formula; system; theory; remark; result
gaseous GeBrI2; name: bromodiiodogermyl radical; CCSD(T)//ωB97X-D3(BJ); "not checked against measurements; probably a little low, as the bonds to iodine come out too short"; "vertical first electron affinity 3.01 eV; negative-ion vertical detachment energy 4.13 eV"
gaseous AlH; name: aluminium monohydride; B2GP-PLYP-D3(BJ)//ωB97X-D3(BJ); not checked against measurements; vertical first electron affinity 0.10 eV
gaseous GaHI2; name: hydridodiiodogallium; r2SCAN-D4//ωB97X-D3(BJ); "not checked against measurements; probably a little low, as the bonds to iodine come out too short"; "vertical first electron affinity 0.62 eV; negative-ion vertical detachment energy 2.58 eV"
gaseous PtO2; name: platinum dioxide; PBE0-D3(BJ)//ωB97X-D3(BJ); not checked against measurements; "vertical first electron affinity 2.67 eV; EA_adiab 2.89 eV"
gaseous NiOI; name: iodooxonickel; B2GP-PLYP-D3(BJ)//ωB97X-D3(BJ); "not checked against measurements; probably a little low, as the bonds to iodine come out too short"; "vertical first electron affinity 3.75 eV; negative-ion vertical detachment energy 3.79 eV"
gaseous TaI; name: tantalum monoiodide; r2SCAN-D4//ωB97X-D3(BJ); "not checked against measurements; includes a large, rough spin-orbit shift; a ground state's spin is unsure; not a one-electron transition, so may not be a spectrum's first strong band; probably a little low, as the bonds to iodine come out too short"; vertical first electron affinity 1.39 eV
gaseous CrOCl4; name: tetrachlorooxochromium; PBE0-D3(BJ)//ωB97X-D3(BJ); "not checked against measurements; the double hybrid and the other functionals disagree; not a one-electron transition, so may not be a spectrum's first strong band"; vertical first electron affinity 4.10 eV
gaseous AlI3; name: aluminium triiodide; B2GP-PLYP-D3(BJ)//ωB97X-D3(BJ); not checked against measurements; "vertical first electron affinity 0.24 eV; EA_adiab 1.70 eV; negative-ion vertical detachment energy 2.60 eV"
gaseous FeBr(CO)4; name: bromotetracarbonyliron; ωB97M-V//ωB97X-D3(BJ); "not checked against measurements; the double hybrid and the other functionals disagree"; "vertical first electron affinity 1.65 eV; EA_adiab 2.33 eV; negative-ion vertical detachment energy 3.29 eV"
gaseous MoF2Cl4; name: tetrachlorodifluoromolybdenum; ωB97M-V//ωB97X-D3(BJ); "not checked against measurements; far from the other functionals"; "vertical first electron affinity 4.95 eV; EA_adiab 5.23 eV; negative-ion vertical detachment energy 5.39 eV"
gaseous RuO2I; name: iododioxoruthenium; PBE0-D3(BJ)//ωB97X-D3(BJ); "not checked against measurements; probably a little low, as the bonds to iodine come out too short"; "vertical first electron affinity 3.11 eV; negative-ion vertical detachment energy 3.41 eV"
gaseous Ni(EtCp)(OH); name: (ethylcyclopentadienyl)(hydroxo)nickel; ωB97M-V//ωB97X-D3(BJ); "not checked against measurements; the double hybrid and the other functionals disagree"; "vertical first electron affinity 0.65 eV; EA_adiab 1.04 eV; negative-ion vertical detachment energy 1.67 eV"